With GGA-PBEsol, we obtain for Cu2ZnGeTe4 (space group I-4) a heat of formation of -0.1 eV per atom.
With LDA, we obtain for rhombohedral SbGaSe₂Te (space group R3m, no. 160) a cell volume per atom of 25 Å^3/atom.